Y2N (R-3m) by r²SCAN => density 5.02 g/cc, energy relative to competing phases 78 meV atom⁻¹, atomisation energy per atom 5.57 eV atom⁻¹, total DOS at the Fermi energy 0.34 per eV per atom
Ta3Au2C2 (R-3m) by the RPA on the volume (on r2SCAN's orbitals) => RPA equilibrium volume 14.11 A^3/atom
Ir3Si5 (P21/c) by r²SCAN => density 10.07 g/cc, energy relative to competing phases -48 meV atom⁻¹, atomisation energy per atom 6.25 eV atom⁻¹ [measured: density = 10.17 g/cm³ (monoclinic)]
Sc4Pt7Si2 (Pbam) by r²SCAN => volume 16.2 A^3/atom
PbSn3O8 (P2) by r²SCAN => volume 12.3 A^3/atom
CuHgSiPS2 (C2/m), (110) facet by r²SCAN => surface energy 0.14 J m⁻²
dimorphite (As4S3) by r2SCAN+rVV10 => formation energy per atom -0.12 eV atom⁻¹
LiCaH3 (P63/mmc) by r2SCAN+rVV10 => magnetic moment 0.00 μB/atom